PtAuIn [Imma]
functional: OFR2
formation energy: -0.33 eV per atom

BaLaScHfO6 [R3]
functional: DFT (r2SCAN)
one-third of the trace of the high-frequency dielectric tensor: 4.124
n∞ (orientational average): 2.031
ne − no: -0.037